Computed values

Crystal, Space group, Case, Theory, Remark, Result
Si(100)-(2×1) with the dangling bond of every dimer atom saturated by one F, -, "C atom (in C5H2F6O2; bonded to O and 2 C, and to Si of the surface) of reacted hexafluoroacetylacetone (enol) (inserted into a surface Si-Si bond), adsorbate coverage of 0.85 per nm²", r2SCAN+rVV10, other products may be lower, carbon–oxygen bond length 1.43 angstrom; min. C-C bond distance 1.50 angstrom; largest bond length d(C–C) 1.54 angstrom; adsorbate–surface C–Si bond length 1.96 angstrom; vertical offset Δz from the highest non-H atom of the pre-adsorption surface 0.2 angstrom
amorphous In-Zn oxide (In:Zn = 1:1), -, "O atom (bonded to 3 In and 2 Zn; 3.32 Å from the defect) at an O vacancy holding one H (charge -1; as H on metal; the missing O was bonded to 3 In; nearest metals In at 2.1 Å, In at 2.2 Å, In at 2.3 Å, Zn at 3.1 Å and Zn at 3.2 Å)", LAK on r2SCAN geometries, "such values missed their lab check; a learned potential made the glass; it may ionize in a larger cell; metals trap two of the electrons, and in HSE06 such forms are almost never as stable as charge +1", ¹⁷O QCC (C_Q) 1.02 MHz
amorphous In-Ga-Zn-O (In:Ga:Zn = 1:3:6), -, "Ga atom (bonded to 4 O; 2.60 Å from the defect) at interstitial H (charge -1; as a hydroxyl; nearest metals Zn at 2.3 Å, Zn at 2.4 Å, Ga at 2.6 Å, Zn at 2.6 Å and In at 3.0 Å)", r2SCAN meta-GGA, "such values missed their lab check; a learned potential made the glass; metals trap two of the electrons, and in HSE06 such forms are almost never as stable as charge +1; includes a lasting rearrangement of the glass", gallium-71 quadrupolar coupling C_Q 13.8 MHz; EFG asymmetry parameter η 0.86
(111) face of bare aluminum, -, "ordered monolayer of the thiol C11H22S (R-SH → RS* + ½ H2, R = undec-10-enyl), 4.84 × 10¹⁴ molecules/cm², 1 per cell", rev-vdW-DF2, this kind of calculation missed its lab check, "film thickness from the topmost atom of the uncoated substrate to the topmost atom of the monolayer, ignoring hydrogen 13.6 angstrom"
"Si dangling bond (backed by one Ge, one O and one Si) with As in place of the Si near the interface of HfO2/SiO2 on Si0.5Ge0.5(001) strained to Si", -, "0.6 Å into Si₀.₅Ge₀.₅ from interface 1 (top (001) face of Si₀.₅Ge₀.₅, in contact with SiO₂)", TASK, one site in one model; shallow levels aren't counted, "q(E_F = E_VBM), Si₀.₅Ge₀.₅ 0.00 e; thermodynamically stable charge state at E_F = E_CBM in Si₀.₅Ge₀.₅ -2 e"
h-boron nitride, P6₃/mmc, "Al substitutional on B, spin magnetic moments of 1 and 0 μB in charge states -1 and -2, respectively", r2SCAN meta-GGA, "one charge is never the lowest (negative U); such barriers missed their lab check, and real ones can be far lower", "classical electron-capture energy barrier from the crossing of the configuration-coordinate curves, initial charge -1 0.18 eV; non-radiative electron-capture barrier by Marcus theory, starting from charge state -1 0.17 eV"
V_O close to an interface of Si(001)/SiO₂/Al-doped HfO₂, -, "0.2 Å into the amorphous HfO2 from interface 3, the second interface of SiO2 with HfO2, total charge 0, reaction: the O vacancy + H2 → 2 H on its cations", r2SCAN+rVV10, one path at one site in one model; may include a change elsewhere in the stack; not checked against measurements, E_a (forward) 0.36 eV; reverse barrier 0.32 eV; total-energy change from initial to final state 0.04 eV
Al₂SiO₅ with an amorphous structure, -, "reaction Al-O + HBr → Al-Br + H-O of one molecule with one Al-O bond, in the activated complex formed at one typical 1.81 Å bond, where the attacked Al has 4 O ligands and the departing O binds 3 Al at 110° and 115° to that bond", r2SCAN+rVV10, a learned potential made the glass; other bonds change too; the attacked bond doesn't fully break, Bader atomic charge Q of the attacked aluminum centre 2.49 e; Bader charge of the leaving oxygen -1.55 e; Bader charge q of the Br from the incoming molecule -0.48 e; transferred-H Bader charge 0.36 e
ZrSiO4, I41/amd, "La on Zr's site next to a vacancy of O, charge -2, spin 1/2, about Cs symmetry, nucleus: La with 7 O at 2.33 to 2.60 Å, part of the defect, 3.49 Å from the atom with the most spin", HSE06 hybrid DFT, hardly checked against measurements for such a metal; the isotropic part lacks core polarization, eigenvalue of the ¹³⁹La hyperfine interaction tensor with the smallest absolute value -23.2 MHz; intermediate-magnitude principal value of the ¹³⁹La hyperfine tensor -29.8 MHz; lanthanum-139 principal hyperfine constant A_zz (largest in magnitude) -42.9 MHz
clean (110) surface of molybdenum, -, "Si atom (in C2H6FSi; bonded to F and 2 C, and to 2 Mo of the surface) of reacted SiMe3F (split into C2H6FSi (on Mo) and CH3 (on Mo)), adsorbate coverage of 0.89 per nm²", r2SCAN ΔSCF on r2SCAN+rVV10 geometries, "its lab check passed, but had no case like this; other products may be lower", "Si 2p3/2 BE (vs. E_F, one-point calibration to experiment) 100.58 eV"
short-circuited Ir(111)/Hf₀.₅Zr₀.₅O₂(111)/Ir(111) capacitor with the film in the ferroelectric Pca2_1 phase, -, "abrupt monodomain MFM stack, ordered alloy of 10 cation layers, fcc Ir strained to the ferroelectric's lattice, P with respect to cubic fluorite, layers numbered from tail to head of P", r2SCAN+rVV10, not checked against measurements, mean cation Bader charge q_Bader in cation plane 7 2.67 e; mean cation Bader charge q_Bader in cation plane 8 2.67 e; mean cation Bader charge q_Bader in cation plane 9 2.67 e; mean cation Bader charge q_Bader in cation plane 10 2.55 e
hafnium, P6₃/mmc, "K diffusion by exchange with a vacancy, Hf-site substitutional–vacancy pair, vacancy also on the Hf site", RPBE on r2SCAN geometries, the same calculation in r2SCAN missed its lab check on differences between solutes, activation energy of diffusion with equilibrium vacancies 2.84 eV; diffusion activation energy at constant vacancy concentration 0.60 eV